Calculated properties

Task: estimate the PET-MAD (a learned potential) result for the Mo Σ17(410) GB (configuration 2) with C substituting for Mo at the compressed site.
Answer: segregation energy per defect -2.58 eV, boundary energy 1.06 J/m² and excess volume 0.261 Å

Q: What does PET-MAD (a learned potential) give for a Σ11(332) grain boundary in Cu with C in hole 1 and S in hole 2 and C for its roomy atom and S for its tight atom?
A: The segregation energy per defect is -0.678 eV, the boundary energy is -0.683 J/m² and the excess volume is 1.91 Å.

Task: estimate the LDA (Quantum ESPRESSO, on a learned potential's structure) result for a Σ5(310) GB in Cu with interstitial S at site 1.
Answer: segregation energy per defect -0.668 eV and boundary energy 0.513 J/m²

Task: estimate the r2SCAN (our DFT code, relaxing) result for a (112̄2) boundary between ruthenium grains with interstitial carbon impurities in cavities 2 and 3.
Answer: segregation energy per defect -0.909 eV, boundary energy -0.437 J/m² and excess volume 0.417 Å

Task: estimate the r2SCAN (our DFT code, on a learned potential's structure, mesh ang: 32) result for a (10-11) grain boundary in Ru with its roomy atom taken out.
Answer: segregation energy per defect -0.00167 eV and boundary energy 4.08 J/m²

Q: What does PET-MAD (a learned potential) give for a Σ9(114) grain boundary in Mo with O at interstitial site 1 and O substituted at the tight site?
A: The segregation energy per defect is -2.42 eV, the boundary energy is -1.83 J/m² and the excess volume is 0.844 Å.

Task: estimate the r²SCAN result for the Cu Σ11(113) grain boundary with C at interstitial sites 1 and 3 (3-fold supercell).
Answer: segregation energy per defect -0.68 eV, boundary energy -0.329 J/m², excess volume 0.560 Å and specific resistance 0.6379 fΩ m²

Task: estimate the PET-MAD (a learned potential) result for the Ru (202̄1) GB + S interstitial (site #1).
Answer: segregation energy per defect -0.459 eV, boundary energy 0.517 J/m² and excess volume 0.507 Å

Q: What does PET-MAD (a learned potential) give for the O-doped Ru (202̄3) GB (interstitial positions 1 and 3 plus the small-volume substitutional position)?
A: The segregation energy per defect is -1.23 eV, the boundary energy is -0.44 J/m² and the excess volume is 0.944 Å.

Q: What does PET-MAD (a learned potential) give for a Σ5(310) grain boundary in Cu with a vacancy at the loose site?
A: The segregation energy per defect is 0.17 eV, the boundary energy is 2.02 J/m² and the excess volume is 0.923 Å.

Q: What does PET-MAD (a learned potential) give for the Ru (101̄1) GB with C_i (site 1) + O_Ru (loose site)?
A: The segregation energy per defect is -0.144 eV, the boundary energy is 0.0489 J/m² and the excess volume is 1.47 Å.

Task: estimate the PET-MAD (a learned potential) result for a Σ9(221) grain boundary in Cu with O in hole 3.
Answer: segregation energy per defect -0.841 eV and excess volume 0.436 Å

Q: What does PET-MAD (a learned potential) give for a Mo Σ3(112) grain boundary with vacancies at both the loose site and the tight site (3-fold supercell)?
A: The segregation energy per defect is -0.143 eV, the boundary energy is 2.78 J/m² and the excess volume is 0.648 Å.

Task: estimate the r²SCAN result for a (202̄1) boundary between ruthenium grains with S inserted in cavity 1 and O in cavity 2.
Answer: segregation energy per defect -1.93 eV, boundary energy -1.57 J/m², excess volume 0.979 Å and specific resistance 0.9602 fΩ m²

Task: estimate the PET-MAD (a learned potential) result for a Σ = 7 (123) CSL boundary in copper with one Si atom in interstice 1 per 2-fold cell.
Answer: segregation energy per defect -0.115 eV, boundary energy 0.889 J/m² and excess volume 0.545 Å

Task: estimate the PET-MAD (a learned potential) result for a Σ17(334) boundary in molybdenum with one S atom inserted in cavity 1 and another in cavity 3.
Answer: segregation energy per defect -2.04 eV, boundary energy -0.452 J/m² and excess volume 0.918 Å

Task: estimate the r²SCAN result for the F-doped Ru (101̄4) GB (substitutional, tight site).
Answer: segregation energy per defect -2.59 eV, boundary energy 0.338 J/m², excess volume 0.588 Å and specific resistance 0.7747 fΩ m²